DFT results

LaZn2 (P6/mmm), at 4 GPa / DFT (PBE) / calculated band gap: 0.0 eV
HgSiO3 (C2/m), at 4 GPa / DFT (PBE) / lattice constant a: 14.27 Å / lattice constant b: 2.813 Å / lattice constant c: 5.948 Å / density: 7.870 g/cm³ / mean distance to the nearest neighbour: 1.837 Å / shortest distance from Si to its first shell of neighbours: 1.711 Å